| crystal | case | functional | remark | result |
|---|---|---|---|---|
| AbA-BcB-CaC-BcB stacked 4L MoSe2 | stacking written from the bottom layer up, anion sites capitalized | DFT (LDA) | not checked against measurements | interlayer distance between the facing atomic planes of layers 1 and 2 from the bottom 3.039 angstrom; interlayer distance between the facing atomic planes of layers 2 and 3 from the bottom 3.044 angstrom; interlayer distance between the facing atomic planes of layers 3 and 4 from the bottom 3.040 angstrom |
| 5-layer stack of WSe2 in AbA BcB CaC AbA CaC stacking | stacking written from the bottom layer up, anion sites capitalized | optB86b-vdW | not checked against measurements | interlayer distance between the facing atomic planes of layers 1 and 2 from the bottom 3.197 angstrom; interlayer distance between the facing atomic planes of layers 2 and 3 from the bottom 3.196 angstrom; interlayer distance between the facing atomic planes of layers 3 and 4 from the bottom 3.196 angstrom; interlayer distance between the facing atomic planes of layers 4 and 5 from the bottom 3.197 angstrom |
| a 4-layer stack of H-MoTe2 in AbA CaC AcA CbC stacking | sites lettered from the bottom, anions in capitals | DFT (LDA) | not checked against measurements | interlayer distance between the facing atomic planes of layers 1 and 2 from the bottom 3.338 angstrom; interlayer distance between the facing atomic planes of layers 2 and 3 from the bottom 3.292 angstrom; interlayer distance between the facing atomic planes of layers 3 and 4 from the bottom 3.338 angstrom |
| 5-layer stack of WS2 in AbA CaC BcB CbC BcB stacking | stacking written from the bottom layer up, anion sites capitalized | optB86b-vdW | not checked against measurements | interlayer distance between the facing atomic planes of layers 1 and 2 from the bottom 3.067 angstrom; interlayer distance between the facing atomic planes of layers 2 and 3 from the bottom 3.066 angstrom; interlayer distance between the facing atomic planes of layers 3 and 4 from the bottom 3.075 angstrom; interlayer distance between the facing atomic planes of layers 4 and 5 from the bottom 3.075 angstrom |
| 5-layer stack of BN in Ab Bc Cb Bc Ca stacking | stacking written from the bottom layer up, anion sites capitalized | r²SCAN+rVV10 | - | interlayer distance between the facing atomic planes of layers 1 and 2 from the bottom 3.278 angstrom; interlayer distance between the facing atomic planes of layers 2 and 3 from the bottom 3.272 angstrom; interlayer distance between the facing atomic planes of layers 3 and 4 from the bottom 3.269 angstrom; interlayer distance between the facing atomic planes of layers 4 and 5 from the bottom 3.275 angstrom |
| a 5-layer stack of MoS2 in AbA BcB AbA BcB AbA stacking | sites lettered from the bottom, anions in capitals | optB86b-vdW | not checked against measurements | interlayer distance between the facing atomic planes of layers 1 and 2 from the bottom 3.034 angstrom; interlayer distance between the facing atomic planes of layers 2 and 3 from the bottom 3.034 angstrom; interlayer distance between the facing atomic planes of layers 3 and 4 from the bottom 3.034 angstrom; interlayer distance between the facing atomic planes of layers 4 and 5 from the bottom 3.034 angstrom |
| 3-layer stack of GaSe in AbbA BaaB AbbA stacking | stacking written from the bottom layer up, anion sites capitalized | optB86b-vdW | not checked against measurements | interlayer distance between the facing atomic planes of layers 1 and 2 from the bottom 3.239 angstrom; interlayer distance between the facing atomic planes of layers 2 and 3 from the bottom 3.239 angstrom |
| a 4-layer stack of InSe in AbbA BaaB AbbA BaaB stacking | sites lettered from the bottom, anions in capitals | optB86b-vdW | not checked against measurements | interlayer distance between the facing atomic planes of layers 1 and 2 from the bottom 3.074 angstrom; interlayer distance between the facing atomic planes of layers 2 and 3 from the bottom 3.070 angstrom; interlayer distance between the facing atomic planes of layers 3 and 4 from the bottom 3.074 angstrom |